DFT results

Rb2TlCd2Br7 (I4/mmm) by r2SCAN+rVV10 shifted to the HSE06 gap => optical absorption edge at 1 μm⁻¹ (direct transitions only) 3.32 eV, theoretical absorption onset relative to the band gap 0.57 eV, optical absorption edge at 10 μm⁻¹ (direct transitions only) 4.99 eV, direct absorption coefficient at 589 nm 0.00 per μm, theoretical maximum power conversion efficiency of a 0.5 μm thick solar cell from direct absorption 1.7 %
C₂SnTeZr₄ (P6̄m2) by DFT (r2SCAN) => density of states at the Fermi level 0.33 per eV per atom